Within optB88-vdW//rev-vdW-DF2, the reaction C2H5* + O* → C2H4* + OH* on Ni(111) (remark: not checked against measurements) is found to have a reaction energy relative to isolated adsorbed species, without coadsorbate interactions of -0.12 eV.